Calculated properties

tetragonal YPd$_{2}$In$_{2}$ (P4/nmm) by r²SCAN => number of electrons in occupied 4d states per Y atom 1.8, centre of gravity of the occupied Y 4d states with respect to the Fermi energy -2.24 eV, number of electrons in occupied 4d states per Pd atom 9.3, centre of gravity of the occupied Pd 4d states with respect to the Fermi energy -3.21 eV, number of electrons in occupied 5s states per In atom 1.1, centre of gravity of the occupied In 5s states with respect to the Fermi energy -6.02 eV
monoclinic LiPu$_{2}$Cl$_{8}$ (C2/m) by r2SCAN+rVV10 => number of electrons in occupied 6d states per Pu atom 2.0, number of electrons in occupied 5f states per Pu atom 5.0, centre of gravity of the occupied Pu 5f states with respect to the Fermi energy -1.70 eV, number of electrons in occupied 3p states per Cl atom 5.3, centre of gravity of the occupied Cl 3p states with respect to the Fermi energy -3.04 eV
monoclinic KNa$_{2}$Ni$_{2}$O$_{4}$ (P2$_{1}$/c) by r2SCAN+U => number of electrons in occupied 3p states per K atom 5.9, K 3p-band center vs. VBM (occupied states) -13.38 eV, number of electrons in occupied 3d states per Ni atom 8.3, Ni 3d-band center vs. VBM (occupied states) -2.59 eV, number of electrons in occupied 2p states per O atom 5.1, O 2p-band center vs. VBM (occupied states) -3.02 eV
rhombohedral SrGe(BO$_{3}$)$_{2}$ (R$\bar{3}$) by r²SCAN => number of electrons in occupied 2p states per O atom 5.0, O 2p-band center vs. VBM (occupied states) -2.50 eV
YBi2O4Te (P4/mmm) by r²SCAN => number of electrons in occupied 2p states per O atom 5.0, centre of gravity of the occupied O 2p states with respect to the Fermi energy -3.35 eV, number of electrons in occupied 5s states per Te atom 1.9, centre of gravity of the occupied Te 5s states with respect to the Fermi energy -10.28 eV, number of electrons in occupied 5p states per Te atom 4.4, centre of gravity of the occupied Te 5p states with respect to the Fermi energy -1.48 eV
orthorhombic ZnPt(NH$_{3}$)$_{4}$(C$_{2}$O$_{4}$)$_{2}$·4H$_{2}$O (Immm) by r2SCAN+rVV10 => number of electrons in occupied 5d states per Pt atom 8.6, Pt 5d-band center vs. VBM (occupied states) -0.85 eV, number of electrons in occupied 2p states per C atom 1.9, C 2p-band center vs. VBM (occupied states) -6.71 eV, number of electrons in occupied 2p states per O atom 4.9, O 2p-band center vs. VBM (occupied states) -3.99 eV
Cr3GaN (P-4m2) by r²SCAN => number of electrons in occupied 3d states per Cr atom 4.8, centre of gravity of the occupied Cr 3d states with respect to the Fermi energy -2.52 eV, number of electrons in occupied 4s states per Ga atom 1.2, centre of gravity of the occupied Ga 4s states with respect to the Fermi energy -7.53 eV, number of electrons in occupied 4p states per Ga atom 2.5, centre of gravity of the occupied Ga 4p states with respect to the Fermi energy -3.20 eV
orthorhombic LaSn$_{2}$ (Cmmm) by r²SCAN => number of electrons in occupied 5p states per Sn atom 2.5, centre of gravity of the occupied Sn 5p states with respect to the Fermi energy -1.98 eV
Rb3PuV2O8 (P-3m1) by r2SCAN+U => number of electrons in occupied 3d states per V atom 3.0, V 3d-band center vs. VBM (occupied states) -4.96 eV, number of electrons in occupied 2p states per O atom 4.9, O 2p-band center vs. VBM (occupied states) -3.94 eV
monoclinic Ba$_{2}$AlSe$_{4}$ (P2$_{1}$/m) by r2SCAN+rVV10 => number of electrons in occupied 5p states per Ba atom 6.0, centre of gravity of the occupied Ba 5p states with respect to the Fermi energy -12.59 eV, number of electrons in occupied 3p states per Al atom 1.8, number of electrons in occupied 4p states per Se atom 5.0, centre of gravity of the occupied Se 4p states with respect to the Fermi energy -2.07 eV
cubic CuMn$_{2}$Te$_{4}$ (Fd$\bar{3}$m) by r2SCAN+rVV10 => number of electrons in occupied 3d states per Cu atom 9.8, centre of gravity of the occupied Cu 3d states with respect to the Fermi energy -2.79 eV, number of electrons in occupied 3d states per Mn atom 5.5, centre of gravity of the occupied Mn 3d states with respect to the Fermi energy -3.51 eV, number of electrons in occupied 5s states per Te atom 1.9, centre of gravity of the occupied Te 5s states with respect to the Fermi energy -11.47 eV
orthorhombic IrPd$_{2}$Ga$_{2}$ (Cmmm) by r²SCAN => number of electrons in occupied 5d states per Ir atom 8.1, centre of gravity of the occupied Ir 5d states with respect to the Fermi energy -3.35 eV, number of electrons in occupied 4d states per Pd atom 9.3, centre of gravity of the occupied Pd 4d states with respect to the Fermi energy -3.16 eV, number of electrons in occupied 4s states per Ga atom 1.0, centre of gravity of the occupied Ga 4s states with respect to the Fermi energy -8.17 eV
scheelite-type lanthanum arsenate by r²SCAN => number of electrons in occupied 4p states per As atom 1.2, As 4p-band center vs. VBM (occupied states) -4.35 eV, number of electrons in occupied 2p states per O atom 4.9, O 2p-band center vs. VBM (occupied states) -1.95 eV
cubic VMoIrSi (F$\bar{4}$3m) by r²SCAN => number of electrons in occupied 3p states per Si atom 2.8, centre of gravity of the occupied Si 3p states with respect to the Fermi energy -5.01 eV
trigonal LaPdPt$_{2}$Si$_{2}$ (P$\bar{3}$m1) by r²SCAN => number of electrons in occupied 5d states per Pt atom 8.9, centre of gravity of the occupied Pt 5d states with respect to the Fermi energy -4.43 eV, number of electrons in occupied 3p states per Si atom 2.8, centre of gravity of the occupied Si 3p states with respect to the Fermi energy -4.34 eV
tetragonal La$_{2}$Pt$_{4}$BiSb$_{3}$ (P$\bar{4}$m2) by r²SCAN => number of electrons in occupied 6s states per Bi atom 1.8, centre of gravity of the occupied Bi 6s states with respect to the Fermi energy -11.46 eV, number of electrons in occupied 6p states per Bi atom 3.2, centre of gravity of the occupied Bi 6p states with respect to the Fermi energy -4.06 eV, number of electrons in occupied 5s states per Sb atom 1.6, centre of gravity of the occupied Sb 5s states with respect to the Fermi energy -10.21 eV
rhombohedral K$_{2}$ScTe$_{3}$O$_{12}$ (R$\bar{3}$m) by r²SCAN => number of electrons in occupied 5p states per Te atom 1.2, centre of gravity of the occupied Te 5p states with respect to the Fermi energy -5.57 eV, number of electrons in occupied 2p states per O atom 5.0, centre of gravity of the occupied O 2p states with respect to the Fermi energy -2.25 eV
rhombohedral Pb$_{2}$AcPaS$_{6}$ (R3) by r2SCAN+rVV10 => number of electrons in occupied 6s states per Pb atom 1.9, Pb 6s-band center vs. VBM (occupied states) -6.34 eV, number of electrons in occupied 6p states per Pb atom 1.4, number of electrons in occupied 6d states per Ac atom 1.7, number of electrons in occupied 5f states per Ac atom 0.5, Ac 5f-band center vs. VBM (occupied states) -2.91 eV
monoclinic ordered RhSn$_{0.25}$Ge$_{0.75}$ (Pm) by r²SCAN => number of electrons in occupied 4d states per Rh atom 8.4, centre of gravity of the occupied Rh 4d states with respect to the Fermi energy -2.59 eV, number of electrons in occupied 5s states per Sn atom 1.3, centre of gravity of the occupied Sn 5s states with respect to the Fermi energy -7.74 eV, number of electrons in occupied 5p states per Sn atom 2.4, centre of gravity of the occupied Sn 5p states with respect to the Fermi energy -3.51 eV
orthorhombic praseodymium monosilicide (Pnma) by r²SCAN => number of electrons in occupied 5d states per Pr atom 2.3, centre of gravity of the occupied Pr 5d states with respect to the Fermi energy -1.79 eV, number of electrons in occupied 3p states per Si atom 2.8, centre of gravity of the occupied Si 3p states with respect to the Fermi energy -2.64 eV
tetragonal Zr$_{2}$CrIr$_{2}$CuAl$_{2}$ (P$\bar{4}$m2) by r²SCAN => number of electrons in occupied 3d states per Cu atom 9.7, centre of gravity of the occupied Cu 3d states with respect to the Fermi energy -3.43 eV, number of electrons in occupied 3p states per Al atom 2.5, centre of gravity of the occupied Al 3p states with respect to the Fermi energy -3.56 eV
rhombohedral Tl$_{2}$BiW$_{3}$O$_{12}$ (R$\bar{3}$m) by r²SCAN => number of electrons in occupied 6s states per Tl atom 1.9, centre of gravity of the occupied Tl 6s states with respect to the Fermi energy -4.02 eV, number of electrons in occupied 6p states per Tl atom 0.4, centre of gravity of the occupied Tl 6p states with respect to the Fermi energy -3.47 eV, number of electrons in occupied 6s states per Bi atom 1.5, centre of gravity of the occupied Bi 6s states with respect to the Fermi energy -8.77 eV
triclinic C$_{16}$H$_{19}$NO (P$\bar{1}$) by r2SCAN+rVV10 => number of electrons in occupied 2p states per N atom 3.8, N 2p-band center vs. VBM (occupied states) -6.04 eV
Sr2Ir4SbAs3 (P-4m2) by r²SCAN => number of electrons in occupied 4s states per As atom 1.7, centre of gravity of the occupied As 4s states with respect to the Fermi energy -12.23 eV, number of electrons in occupied 4p states per As atom 3.6, centre of gravity of the occupied As 4p states with respect to the Fermi energy -4.80 eV
tetragonal Sc$_{4}$MgAg$_{5}$ (P4/mmm) by r²SCAN => number of electrons in occupied 3d states per Sc atom 1.9, centre of gravity of the occupied Sc 3d states with respect to the Fermi energy -1.78 eV, number of electrons in occupied 4d states per Ag atom 9.8, centre of gravity of the occupied Ag 4d states with respect to the Fermi energy -5.35 eV
monoclinic AgAlCl$_{5}$ (C2/c) by r2SCAN+rVV10 => number of electrons in occupied 4d states per Ag atom 9.5, Ag 4d-band center vs. VBM (occupied states) -3.15 eV, number of electrons in occupied 3p states per Al atom 1.4, number of electrons in occupied 3p states per Cl atom 5.4, Cl 3p-band center vs. VBM (occupied states) -2.19 eV
TiMnAs2 (P-3m1) by r²SCAN => number of electrons in occupied 3d states per Ti atom 2.9, centre of gravity of the occupied Ti 3d states with respect to the Fermi energy -2.26 eV, number of electrons in occupied 3d states per Mn atom 5.5, centre of gravity of the occupied Mn 3d states with respect to the Fermi energy -3.34 eV, number of electrons in occupied 4s states per As atom 1.7, centre of gravity of the occupied As 4s states with respect to the Fermi energy -11.38 eV
hexagonal ScRu$_{6}$As$_{4}$ (P$\bar{6}$m2) by r²SCAN => number of electrons in occupied 3d states per Sc atom 1.8, centre of gravity of the occupied Sc 3d states with respect to the Fermi energy -2.35 eV, number of electrons in occupied 4d states per Ru atom 7.3, centre of gravity of the occupied Ru 4d states with respect to the Fermi energy -2.50 eV, number of electrons in occupied 4s states per As atom 1.5, centre of gravity of the occupied As 4s states with respect to the Fermi energy -12.39 eV
triclinic C$_{11}$H$_{13}$Br$_{2}$N$_{3}$Ni (P$\bar{1}$) by r2SCAN+rVV10 => number of electrons in occupied 2p states per C atom 2.8, C 2p-band center vs. VBM (occupied states) -5.20 eV, number of electrons in occupied 4p states per Br atom 5.6, Br 4p-band center vs. VBM (occupied states) -1.50 eV
monoclinic Ba$_{2}$SbO$_{2}$SBr (P2$_{1}$/m) by r2SCAN+rVV10 => number of electrons in occupied 5p states per Ba atom 5.9, Ba 5p-band center vs. VBM (occupied states) -11.30 eV, number of electrons in occupied 5s states per Sb atom 1.4, Sb 5s-band center vs. VBM (occupied states) -6.59 eV, number of electrons in occupied 5p states per Sb atom 1.9, Sb 5p-band center vs. VBM (occupied states) -3.08 eV
orthorhombic Gd$_{2}$Cu$_{2}$Tl (Cmmm) by r²SCAN => number of electrons in occupied 5d states per Gd atom 2.2, centre of gravity of the occupied Gd 5d states with respect to the Fermi energy -2.11 eV, number of electrons in occupied 4f states per Gd atom 7.0, centre of gravity of the occupied Gd 4f states with respect to the Fermi energy -5.55 eV, number of electrons in occupied 3d states per Cu atom 9.7, centre of gravity of the occupied Cu 3d states with respect to the Fermi energy -3.33 eV
triclinic La$_{8}$RuAg$_{2}$N (P$\bar{1}$) by r²SCAN => number of electrons in occupied 5d states per La atom 2.1, centre of gravity of the occupied La 5d states with respect to the Fermi energy -1.34 eV, number of electrons in occupied 4f states per La atom 0.1, centre of gravity of the occupied La 4f states with respect to the Fermi energy -1.51 eV, number of electrons in occupied 4d states per Ru atom 7.3, centre of gravity of the occupied Ru 4d states with respect to the Fermi energy -2.12 eV